SevenNet-l3i5 (machine-learned potential) gives Sr$_{4}$TeSe$_{3}$ in P4/mmm, No. 123 a lowest optical phonon frequency at Γ (imaginary shown as negative) of 34.75 cm-1.